the reaction NH3* → NH2* + H* on Mo(110) precovered with 1.7 (Cp) per nm², 1.75 nm² cell by harmonic transition-state theory on rev-vdW-DF2 (remark: this method missed its lab check on clean surfaces' barriers) → log10 kf(200 °C) in s⁻¹ 5.8, log10 kf(300 °C) in s⁻¹ 6.9, log10 kf(400 °C) in s⁻¹ 7.7, log10 of the reverse rate constant in s⁻¹ at 300 °C, per site at unit coverages -1.3
the reaction TaBr3* → TaBr2* + Br* on N-terminated ε-TaN(10-11) by harmonic transition-state theory on RPBE//rev-vdW-DF2 → log10 kf(200 °C) in s⁻¹ 10.7, log10 kf(300 °C) in s⁻¹ 11.1, log10 kf(400 °C) in s⁻¹ 11.3, log10 of the reverse rate constant in s⁻¹ at 300 °C, per site at unit coverages 4.9
reaction Ru(acac)3* → Ru(acac)2* + acac* on Ru(0001) precovered with 0.6 acac per nm², 1.59 nm² cell, acac: acetylacetonate by harmonic transition-state theory on rev-vdW-DF2 (remark: this method missed its lab check on clean surfaces' barriers; the barrier may be too high, as the path starts above the reactants' lowest state; DFT didn't follow the whole path; may be too fast, as any rise to the separated fragments isn't counted) → log10 kf(200 °C) in s⁻¹ 0.4, log10 kf(300 °C) in s⁻¹ 2.5, log10 kf(400 °C) in s⁻¹ 4.1
SiICH₃(a) → CH₃(a) + SiI(a) at the Si-terminated TaSi₂(101̄2) surface by harmonic transition-state theory on rev-vdW-DF2 (remark: this method missed its lab check on barriers; the surface itself rearranges) → log10 kf(200 °C) in s⁻¹ 3.6, log10 kf(300 °C) in s⁻¹ 5.1, log10 kf(400 °C) in s⁻¹ 6.1, log10 of the reverse rate constant in s⁻¹ at 300 °C, per site at unit coverages 2.0